Within r²SCAN+rVV10, a surface Ir atom (bonded to 9 Ir; level with the surface's top heavy atom; one of 16 alike) of pristine iridium (111) substrate is found to have a lower end of the Ir–Ir bond-length range of 2.68 Å and a maximum bond distance r_max(Ir–Ir) of 2.71 Å. Within r²SCAN+rVV10, one Ti atom on free-standing monolayer 1H-MoS2 with O in place of both S atoms of one column (where it lands) (remark: this method missed its lab check) is found to have an atom–sheet distance, measured from the sheet's mid-plane of 2.24 Å. a free-standing (100) film of 4 cation layers cut from polar orthorhombic (Pca21) Hf0.5Zr0.5O2 (polar axis c, Hf and Zr in alternate planes, with 2 H2O taken up on each face per 26 Å² cell) was studied in r²SCAN+rVV10 (remark: not checked against measurements), where its distance between cation planes 1 and 2, counting from the positively polarised side equals 2.629 Å, its distance between cation planes 2 and 3, counting from the positively polarised side equals 2.627 Å and its distance between cation planes 3 and 4, counting from the positively polarised side equals 2.647 Å. An In atom (bonded to 5 O at 2.08 to 2.27 Å) in amorphous multicomponent oxide with In, Ga and Zn cations in a mole ratio of 10:1:1 (pristine, quenched model 2) was studied in LAK on r²SCAN geometries (remark: such values missed their lab check, which had only other elements; a learned potential made the glass), where its C_Q(¹¹⁵In) equals 111 MHz. the reaction TiI4(g) + 3/5 [AlI3]2(g) + 7/2 H2(g) → TiAl(s) + 1/5 AlI3(g) + 7 HI(g) was studied in optB88-vdW//rev-vdW-DF2 (remark: this method missed its lab check, putting depositions too far uphill), where its E_elec(products) − E_elec(reactants) equals 7.48 eV, its thermodynamic driving force as ΔG of reaction at 200 °C, each gas at 1 bar equals 5.76 eV, its thermodynamic driving force as ΔG of reaction at 300 °C, each gas at 1 bar equals 5.45 eV and its thermodynamic driving force as ΔG of reaction at 400 °C, each gas at 1 bar equals 5.15 eV. Within ωB97X-D3(BJ), gaseous TiOI⁻ (triplet, anion of: iodooxotitanium) is found to have a Hirshfeld atomic charge of Ti of -0.03 e, a Hirshfeld atomic charge of O of -0.54 e, a Hirshfeld atomic charge of I of -0.43 e, a Hirshfeld atomic spin population of titanium of 1.98, a Hirshfeld atomic spin population of oxygen of -0.04 and a Hirshfeld atomic spin population of iodine of 0.06. Pd5ZnP (P4/mmm) ((101) top surface, current along [010], single crystal with fully diffuse surfaces) was studied in r²SCAN + a Boltzmann size-effect model (remark: not checked against measurements; its bulk resistivity comes from a calculation that missed its lab check), where its 295 K resistivity of a 5 nm-thick film equals 26.9 μΩ-cm, its 295 K resistivity of a 10 nm-thick film equals 20.1 μΩ-cm and its 295 K resistivity of a 20 nm-thick film equals 16.4 μΩ-cm. Within r²SCAN+rVV10, one triplet O2 molecule in hydrogen-free a-SiOC containing 9 at.% carbon (Si42C10O64 cell) (lowest-energy site in one cell, centered 3.04 Å from the nearest atom of the pristine glass, shortest O–O contact 3.04 Å) (remark: not checked against measurements; the glass is a bond-switching model; the search can miss sites where the gas takes an electron or reacts) is found to have a gas insertion energy E_ins (w.r.t. the free gas, negative for binding) of -0.30 eV and a ZPE correction to E_sol of 0.02 eV.